Q: What does harmonic transition-state theory on r²SCAN+rVV10//rev-vdW-DF2 give for the elementary step HCHO* → CH2* + O* on CH2CHCHCH2-covered Mo(110) with 1.8 preadsorbed CH2CHCHCH2 per nm² (1.12 nm² cell) (remark: the same calculation in rev-vdW-DF2 missed its lab check on clean surfaces' barriers; the layer has a lower arrangement that the search missed)?
A: The log10 of the forward rate constant in s⁻¹ (200 °C) is 8.4, the log10 of the forward rate constant in s⁻¹ (300 °C) is 9.3, the log10 of the forward rate constant in s⁻¹ (400 °C) is 9.9 and the log10 of the backward rate constant in s⁻¹ (300 °C, per site at unit coverages) is -7.5.

Q: What does harmonic transition-state theory on RPBE//rev-vdW-DF2 give for the reaction Al(CH3)3Cl* + Rh(CO)2* → Al(CH3)2Cl* + Rh(CH3)(CO)2* on Rh(100) (remark: the path may rise further; a lower minimum lies just before the saddle; only an estimate, as no saddle converged; further bonds break past the saddle)?
A: The log10 of the forward rate constant in s⁻¹ (200 °C, per site at unit coverages) is 4.1, the log10 of the forward rate constant in s⁻¹ (300 °C, per site at unit coverages) is 5.5 and the log10 of the forward rate constant in s⁻¹ (400 °C, per site at unit coverages) is 6.4.

Q: What does harmonic transition-state theory on RPBE//rev-vdW-DF2 give for the reaction Ir(Cp)* + O* → Ir(cyclo[CCHCHCHCH])* + OH* on Ir(100)?
A: The log10 of the forward rate constant in s⁻¹ (200 °C, per site at unit coverages) is -5.7, the log10 of the forward rate constant in s⁻¹ (300 °C, per site at unit coverages) is -2.6 and the log10 of the forward rate constant in s⁻¹ (400 °C, per site at unit coverages) is -0.4.

Q: What does harmonic transition-state theory on RPBE//rev-vdW-DF2 give for the dissociation step *(CH3)2NNH2 → *N(CH3)2 + *NH2 on Cl/Ru(0001) with 5.9 Cl atoms per nm² already on the surface (1.02 nm² cell) (remark: may be too fast, as any rise to the separated fragments isn't counted)?
A: The log10 of the forward rate constant in s⁻¹ (200 °C) is 1.4, the log10 of the forward rate constant in s⁻¹ (300 °C) is 3.3 and the log10 of the forward rate constant in s⁻¹ (400 °C) is 4.6.